PbTl2GeTe2, freestanding sheet / optB88-vdW / density of states within about 0.2 eV of the Fermi level: 0.083 states/eV per atom
TaWGeSi3 (Cm) / GGA-PBEsol / density of states within about 0.4 eV of the Fermi level: 0.241 states/eV per atom
AgPt (P4/mmm), 1 + 1 superlattice / PET-OMat-S (machine-learned potential) / volume: 16.5 Å³/atom
InGaSe2, freestanding sheet, two layers, turned 180°, Se over Ga / PBE+D3(BJ) (remark: doubtful) / electron affinity: 4.33 eV
BaSrZr2O6 (P4/mmm) / MACE-MPA-0+D3(BJ) (machine-learned potential) / volume: 14.9 Å³/atom
HfTiCO (R3m) / r²SCAN / lattice constant a: 3.151 Å / lattice constant c: 15.57 Å / density: 9.470 g/cm³ / mean distance to the nearest neighbour: 2.188 Å / mean distance from Ti to its 6 nearest neighbours: 2.220 Å
Pd2AsPBr2 (P21) / GGA-PBE / volume: 22.9 Å³/atom
MoSe2, freestanding sheet, two layers, parallel, Se over Mo / HSE06@PBE (remark: doubtful) / electron affinity: 3.63 eV
Zr2GeSiO8 (I-4) / GGA-PBE (remark: doubtful) / hole mass (harmonic mean over directions): 1.579 m_e
SnSe2, freestanding sheet, two layers, parallel, Se over a deeper Se / HSE06@PBE / electron affinity: 5.08 eV
In3PAs2 (Imm2) / SevenNet-l3i5 (machine-learned potential) / bulk modulus: 50 GPa
CoPtNi (P3m1) / PET-OMat-S (machine-learned potential) / shear modulus (Hill average): 97.28 GPa / Young's modulus (Hill average): 252.5 GPa / elastic constant C11: 376.3 GPa / elastic constant C12: 149.6 GPa / elastic constant C13: 115.6 GPa / elastic constant C33: 360.5 GPa
MgZnCd2Se4 (Pm), 1 + 1 superlattice / GGA-PBE / density: 4.758 g/cm³ / mean distance to the nearest neighbour: 2.567 Å / lattice constant a: 6.980 Å / lattice constant b: 4.261 Å / lattice constant c: 7.396 Å / β of the conventional cell: 90.03 °
WSeTe, freestanding sheet, two layers, turned 180°, Se over W / HSE03 (remark: doubtful) / electron affinity: 3.22 eV
WSSe, freestanding sheet, two layers, turned 180°, Se over a hollow / DFT-LDA (remark: doubtful) / electron affinity: 4.86 eV
TaTiNb2Re4 (P2/m), 1 + 1 superlattice / MACE-MPA-0 (machine-learned potential) / bulk modulus: 298 GPa